First-principles data

Co(iPr-amd)2 adsorbed on Co/Si-terminated CoSi(100) precovered with 5.1 Cl per nm², 1.56 nm² cell, iPr-amd: N,N'-diisopropylacetamidinate by optB88-vdW//rev-vdW-DF2 (remark: the same calculation in rev-vdW-DF2 missed its lab check on clean surfaces; includes a transfer of charge that depends on the cell, and is probably overstated) => adsorption energy E_ads (negative = bound) -2.10 eV
CH₃OH adsorbed on a Rh(111) slab already carrying 2.5 Me-amd per nm², 1.57 nm² cell, Me-amd: N,N'-dimethylacetamidinate by r2SCAN+rVV10//rev-vdW-DF2 (remark: the same calculation in rev-vdW-DF2 missed its lab check on clean surfaces; the slab's lower magnetic state isn't used) => adsorption energy E_ads (negative = bound) -0.82 eV
Ru(tmm)(CO)3 adsorbed on Al-terminated RuAl(100) precovered with 14.9 Al per nm², 1.61 nm² cell, tmm: trimethylenemethane by r2SCAN+rVV10//rev-vdW-DF2 (remark: the same calculation in rev-vdW-DF2 missed its lab check on clean surfaces; the surface itself rearranges; an adsorbed state may be short-lived; the layer is metastable) => adsorption energy E_ads (negative = bound) -2.72 eV
Al(acac)I2 adsorbed on Al/Cu-terminated η2-CuAl(001) (axes b < c < a), acac: acetylacetonate by rev-vdW-DF2 (remark: this method missed its lab check; some starts fell apart, so it may be short-lived) => adsorption energy E_ads (negative = bound) -2.37 eV, energy of formation from Al(s), CH₄(g), H₂O(g), HI(g) and H₂(g) -0.96 eV
CH₃OH adsorbed on Ru(0001) precovered with 0.6 cymene per nm², 1.59 nm² cell, cymene: p-cymene by rev-vdW-DF2 (remark: this method missed its lab check on clean surfaces) => adsorption energy E_ads (negative = bound) -0.68 eV
Sc(Me-amd)3 adsorbed on Al/Sc-terminated Al3Sc(111) precovered with 10.3 Sc per nm², 2.03 nm² cell, Me-amd: N,N'-dimethylacetamidinate by rev-vdW-DF2 (remark: this method missed its lab check on clean surfaces; the surface itself rearranges) => adsorption energy E_ads (negative = bound) -7.06 eV, adsorption energy difference from the bare surface (positive if weaker) -4.45 eV
hexafluoroacetylacetone (enol) adsorbed on Si(111), with one CH3 on each top Si atom, coverage 0.87 per nm², intact by rev-vdW-DF2//r2SCAN+rVV10 (remark: not checked against measurements) => adsorption energy (negative if bound) -0.41 eV
RuO₄ on clean Ni(111), coverage 1.20 per nm², intact by rev-vdW-DF2 (remark: the same calculation in r2SCAN+rVV10 missed its lab check) => adsorption energy (negative if bound) -3.60 eV
atomic I on Si-terminated NiSi₂(111) with 15.6 Si per nm² preadsorbed, 1.15 nm² cell by RPBE//rev-vdW-DF2 (remark: the same calculation in rev-vdW-DF2 missed its lab check on clean surfaces) => adsorption energy E_ads (negative = bound) -1.95 eV, adsorption energy difference from the bare surface (positive if weaker) 0.12 eV
adsorbed (CH₃)₂NNH₂ on Ir(111) (cyclopentadienyl precoverage 1.9 nm⁻²), 1.61 nm² cell by RPBE//rev-vdW-DF2 (remark: the same calculation in rev-vdW-DF2 missed its lab check on clean surfaces; the layer has a lower arrangement that the search missed) => adsorption energy E_ads (negative = bound) 0.06 eV
adsorption structure of XeF₂ on bare, non-hydroxylated m-HfO₂(001), coverage 0.95 per nm², intact by ωB97M-V//r2SCAN+rVV10 (remark: not checked against measurements; the surface is metastable, as it has a lower form; at best metastable, as a reacted form is lower in r2SCAN+rVV10) => adsorption energy (negative if bound) -0.96 eV
CH3CH2I adsorbed on Mo(110) precovered with 2.3 (Cp) per nm², 1.75 nm² cell by rev-vdW-DF2 (remark: this method missed its lab check on clean surfaces) => adsorption energy E_ads (negative = bound) -1.31 eV
SiH₃Cl adsorbed on the N(CH₃)₂-precovered Si-terminated Mo₃Si(110) surface (3.7 N(CH₃)₂/nm²), 1.35 nm² cell by rev-vdW-DF2 (remark: this method missed its lab check on clean surfaces; an adsorbed state may be short-lived; the search may have missed a lower arrangement of the layer) => adsorption energy E_ads (negative = bound) -1.25 eV, adsorption energy difference from the bare surface (positive if weaker) 0.32 eV
SiH2Cl2 adsorbed on Si-terminated PtSi(011) (axes b < a < c) precovered with 3.8 CH2CHCH2 per nm², 1.58 nm² cell by rev-vdW-DF2 (remark: this method missed its lab check on clean surfaces) => adsorption energy E_ads (negative = bound) -0.41 eV, adsorption energy difference from the bare surface (positive if weaker) -0.06 eV
aniline adsorbed on GaAs(110), with one OH on each top Ga and one H on each top As, coverage 0.74 per nm², intact by HSE06-D3//r2SCAN+rVV10 (remark: not checked against measurements; the clean slab may have lower forms; a bond of the surface opens) => adsorption energy (negative if bound) -0.87 eV
CoCp2 adsorbed on bare AlN(10-10), coverage 1.08 per nm², intact by RPBE-D3//r2SCAN+rVV10 (remark: not checked against measurements; partly dissociated, with a bond stretched by over 18%; at best metastable, as a reacted form is lower in r2SCAN+rVV10) => adsorption energy (negative if bound) -1.85 eV